First-principles data

r²SCAN gives a thin (10-10)-oriented layer of MgLaCu2 intermetallic (thickness ~8 Å, Co replacing the outermost Cu atoms) (remark: doubtful) a work function Φ of 3.01 eV.
rVV10 predicts that Ti2ZnSn (space group I4/mmm) (remark: doubtful: it includes the strain energy of another functional's geometry) has an E_f of -0.23 eV per atom.
r2SCAN+rVV10 predicts that a sheet of CaGe2As2 (space group R-3m) (1 layer) has an electron affinity (EA) of 3.65 eV.
PBEsol predicts that Zr3Rh2PdAl3 (space group P-62m) has an E_f of -0.85 eV per atom.
PBEsol predicts that the (001) surface plane of LaRhSi (lanthanum rhodium silicide) (space group P213) (film 12.7 angstroms in thickness) has a N(E) within ~0.2 eV of EF of 0.657 states/eV per atom.
r2SCAN+D3(BJ) gives In_B in zinc blende boron nitride (1 out of 27) a calculated maximum bandgap in the neighbourhood of the Fermi energy of 4.497 eV and a calculated gap between the highest occupied and lowest unoccupied levels of 4.497 eV. When undoped BN (zincblende, F-43m) is measured, the band gap is 6.4 eV (300 K).
HSE06 predicts that neutral V_Co in CoIn6 intermetallic (space group P4/mmm) (supercell size: 28 atoms) has a N(E) within ~0.4 eV of EF of 0.461 states/eV per atom.
PBEsol predicts that a neutral Ni-on-S antisite (next to 3 Co and 1 Ni) in Co5NiS8 (space group I-4m2) (28-atom cell, from the pure elements) has an E_f of 3.52 eV.
LDA gives the (100) surface plane of RhCu intermetallic (space group I41/amd) (film 11.1 angstroms in thickness) a work function Φ of 5.16 eV.
PET-MAD-S 1.6 (machine-learned potential) gives Cs2Li2SeS (space group P-1) an E_f of -1.23 eV per atom.
PBEsol predicts that the (11-20) Ge4S2SeTe surface (space group R3m) (film 5.9 angstroms in thickness) has a surface formation energy of 0.41 J/m2.
LDA gives the (010) surface plane of BeZn2S3 (beryllium zinc sulfide) (space group Imm2) (film 21.9 angstroms in thickness) an IP of 6.18 eV.
PBEsol+DMFT gives a neutral Ag interstitial in La2Ni3AgSi4 (space group P-4m2) (30-atom cell) a highest long-lived on-site d-electron moment in the paramagnetic (PM) phase of 0.066 μB and a highest instantaneous on-site magnetic moment of the d electrons of 1.006 μB.
BEEF-vdW gives the (101) surface of Mg3PtAu2 (space group P4/mmm) (12.1 Å film) (remark: doubtful: it includes the strain energy of another functional's geometry) a surface formation energy of 1.16 J/m2.
MACE-MPA-0 (machine-learned potential) predicts that NiCuTe4 (nickel copper telluride) (space group P2/m) has a cell volume per atom of 24.2 Å³/atom.
MACE-MPA-0 (machine-learned potential) gives Ta_Nb in HfNbCS (space group P-6m2) (1 out of 8) a ΔE_sub of -0.08 eV.
HSE06 predicts that the (010) MnSbSe2Br surface (space group Pnma) (film 7.9 angstroms in thickness) (remark: not the ground state) has a surface formation energy of 0.27 J/m2.
r²SCAN predicts that Mg substituting for Ge in NbGe2 (space group P3212) (1 in 18) has a ΔE_sub of 0.37 eV.
HISS predicts that the (100) surface of RbCuF3 (space group I4/mcm) (8.8 Å film) (remark: doubtful: it includes the strain energy of another functional's geometry) has a surface formation energy of 0.25 J/m2.
PBEsol predicts that neutral In_Rh in RhIn4 intermetallic (space group P2/m) (30-atom supercell, In-rich conditions) has an E_f of 0.86 eV.
r²SCAN predicts that neutral V_Al (site 1 of 5) in GaAl5P3As3 (space group Pmm2) (supercell size: 24 atoms) (remark: doubtful: the moment doesn't fit the electron count, so bands are partly filled on this k-mesh) has a total spin moment per cell of 1.343 μB and a largest single-site spin moment (m_max) of 0.144 μB.
HSE06 gives the (100) surface of Cs2CuAuCl2Br4 (space group I4/mmm) (7.5 Å film) a surface formation energy of 0.08 J/m2.
PET-OMat-S (machine-learned potential) predicts that the (100) surface plane of Ni3Cu4 intermetallic (space group C2/m) (film 16.1 angstroms in thickness) has a surface formation energy of 2.07 J/m2.
r²SCAN predicts that the (100) ordered Ta0.875Nb0.125 surface (space group I4/mmm) (film 11.6 angstroms in thickness) has a mean nearest-neighbour (NN) spacing of 2.784 Å, a geometric slab thickness excluding atomic radii of 9.191 Å and a minimum interatomic distance of 2.747 Å.
HSE06 predicts that the (11-20) surface plane of PtAg2Cu4 intermetallic (space group R3m) (film 5.4 angstroms in thickness) has a calculated band-gap energy of 0.00 eV.
PBEsol+DMFT predicts that RuNi8 (space group I4/mmm) has a highest long-lived on-site d-electron moment in the paramagnetic (PM) phase of 0.472 μB, a highest instantaneous on-site magnetic moment of the d electrons of 1.594 μB and a quasiparticle mass enhancement of 1.889.
LDA gives Sc3Ga4Ge2 (space group P-62m) a N(E) within ~0.2 eV of EF of 0.434 states/eV per atom.
r²SCAN predicts that MgLaNO (space group Pca21) has a cell volume per atom of 15.7 Å³/atom.
r2SCAN+SOC predicts that a neutral Pd vacancy (site 3 of 4) in MgTi2Pd9 (space group P4/mmm) (48-atom cell) has a N(E) within ~0.4 eV of EF of 0.538 states/eV per atom.
r²SCAN predicts that P_N (next to 2 Al, 3 In and 1 Sc) in Sc2In3AlN6 (scandium indium aluminum nitride) (space group P2/m) (1 out of 12) has a ΔE_sub of 2.32 eV.
r²SCAN predicts that the (101) surface plane of Ti2MoGa2 intermetallic (space group P4/mbm) (film 12.1 angstroms in thickness) has a mean nearest-neighbour (NN) spacing of 2.538 Å, a geometric slab thickness excluding atomic radii of 11.28 Å and a minimum interatomic distance of 2.464 Å.
r²SCAN gives a neutral Sb vacancy (next to 2 Au and 8 Ti) in Ti10AuSb5 (space group C2) (32-atom cell, from the pure elements) an E_f of 3.10 eV.